Computed values

Crystal  Space group  Case  Theory  Calculated E$_{gap}$ [eV]
TaNb5C3  Cm  -  mBEEF  0.00
gamma′-TaCo$_3$  -  (001) biaxial strain, ε = +1.5%  vdW-DF-cx  0.00
Ga2TeS4  C2/m  -  RS-DDH+SOC  2.42
Sb2O2Se  I4/mmm  -  r2SCAN  0.28